clean Si(001)-2×1, strained by −1.5% in its plane, neutral Te atom on Si's site, 2.29 nm² cell
functional: RPBE//r²SCAN+rVV10
remark: r2SCAN+rVV10 missed its lab check; includes a rearrangement of the surface; may include the trapping of the dopant's carrier
layer-9-to-top-layer segregation energy, negative values favour segregation: -3.36 eV
E(layer 3, under a dimer row) − E(layer 9): -0.78 eV
E(layer 4, under a dimer row) − E(layer 9): -1.12 eV

adsorbate-free Ge(001)-(2×1), neutral Se atom on Ge's site, 1.28 nm² cell
functional: RPBE//r²SCAN+rVV10
remark: r2SCAN+rVV10 missed its lab check; may include the trapping of the dopant's carrier
layer-9-to-top-layer segregation energy, negative values favour segregation: -2.60 eV
layer-9-to-layer-2 segregation energy, negative values favour segregation: -1.13 eV
E(layer 3, between dimer rows) − E(layer 9): -0.43 eV
E(layer 3, under a dimer row) − E(layer 9): -1.00 eV
segregation energy from the ninth to the fourth atomic layer (between the dimer rows), negative if favourable: -0.38 eV
layer-9-to-layer-6 segregation energy, negative values favour segregation: -0.17 eV

adsorbate-free Ge(001)-(2×1), neutral N atom on Ge's site, 1.28 nm² cell
functional: rev-vdW-DF2//r²SCAN+rVV10
remark: r2SCAN+rVV10 missed its lab check
layer-9-to-top-layer segregation energy, negative values favour segregation: -1.57 eV
layer-9-to-layer-2 segregation energy, negative values favour segregation: -0.93 eV
E(layer 3, under a dimer row) − E(layer 9): -1.14 eV
segregation energy from the ninth to the fourth atomic layer (between the dimer rows), negative if favourable: 0.04 eV
E(layer 4, under a dimer row) − E(layer 9): -0.81 eV
layer-9-to-layer-6 segregation energy, negative values favour segregation: -0.12 eV

3C-SiC(001) 2×1 covered by H, neutral N atom on Si's site, 1.52 nm² cell
functional: rev-vdW-DF2//r²SCAN+rVV10
remark: r2SCAN+rVV10 missed its lab check; includes a rearrangement of the surface; the dopant has lost some of that site's bonds
layer-9-to-top-layer segregation energy, negative values favour segregation: -2.99 eV
E(layer 3, between dimer rows) − E(layer 9): 0.15 eV
E(layer 3, under a dimer row) − E(layer 9): -0.74 eV

H-passivated Si(001)-(2×1) with +1.5% biaxial in-plane strain, neutral S atom on Si's site, 2.44 nm² cell
functional: HSE06-D3(BJ)//r²SCAN+rVV10
remark: r2SCAN+rVV10 missed its lab check; includes a rearrangement of the surface; may include the trapping of the dopant's carrier
layer-9-to-top-layer segregation energy, negative values favour segregation: -0.68 eV
E(layer 3, between dimer rows) − E(layer 9): 0.05 eV
E(layer 3, under a dimer row) − E(layer 9): -0.40 eV

3C-SiC(001) 2×1 covered by H, neutral Sn atom on Si's site, 1.52 nm² cell
functional: ωB97M-V//r²SCAN+rVV10
remark: r2SCAN+rVV10 missed its lab check
layer-9-to-top-layer segregation energy, negative values favour segregation: -1.45 eV
E(layer 3, between dimer rows) − E(layer 9): -0.20 eV
E(layer 3, under a dimer row) − E(layer 9): 0.00 eV